Computed values

VBi2SbO8 [I-4] by PBEsol (remark: doubtful: the cell and its end members may not have kept one structure) => energy of mixing from BiVO4 and BiSbO4 in the I41/a structure 15.2 meV/atom